We ran r²SCAN+U on Cs2CoO3 in Cmce, orthorhombic and found that its me* along a is 4.8 mₑ.
We ran r²SCAN on CsPuF5 in C2/c and found that its electron effective mass along c is 6.2 mₑ.
When TeSe2 in P21 is calculated with r²SCAN+rVV10, the electron effective mass along the b axis is 0.37 mₑ, the me* (8° from [100]) is 0.50 mₑ and the effective electron mass at 8° to the ab-plane normal is 0.68 mₑ.
When Co3Cr4(PO4)6 in P-1, triclinic is calculated with r²SCAN+U, the me* along a is 1.8 mₑ and the effective electron mass at 32° to the ab-plane normal is 20 mₑ.
When HgInSBr in P3m1, trigonal is calculated with r²SCAN+rVV10, the in-plane (ab) electron effective mass is 0.22 mₑ and the electron effective mass along c is 0.19 mₑ.
When Pb2IrBr8 in P-1, triclinic is calculated with r²SCAN+rVV10, the effective mass of electrons at an angle of 8° to the crystallographic b axis is 1.1 mₑ, the me* (11° from [100]) is 6.2 mₑ and the effective electron mass at 4° to the ab-plane normal is 32 mₑ.
We ran r²SCAN+rVV10 on C6H4N2S3 in Cc, monoclinic and found that its me* along a is 1.9 mₑ, its effective electron mass along c* is 13 mₑ and its electron effective mass along the b axis is 26 mₑ.
We ran r²SCAN+rVV10 on C11H16N6O6 in P-1, triclinic and found that its effective electron mass at 6° to the c direction is 7.2 mₑ, its electron effective mass m* along a direction tilted 6° from the reciprocal axis b* is 13 mₑ and its me* (12° from [100]) is 34 mₑ.
When Rb3La2PuSe6 in C2/m, monoclinic is calculated with r²SCAN+rVV10, the electron effective mass along the b axis is 12 mₑ.
We ran r²SCAN on InIr2O6 in P21/m, monoclinic and found that its effective electron mass at 5° to the ab-plane normal is 1.7 mₑ, its electron effective mass along the b axis is 4.1 mₑ and its me* (5° from [100]) is 16 mₑ.
We ran r²SCAN on Cu6MnTaS8 in P-4m2, tetragonal and found that its in-plane (ab) electron effective mass is 26 mₑ and its electron effective mass along c is 4.8 mₑ.
We ran r²SCAN+rVV10 on C8H16F4O2Te in P-1, triclinic and found that its me* (2° from [100]) is 5.6 mₑ and its effective electron mass at 15° to the ab-plane normal is 13 mₑ.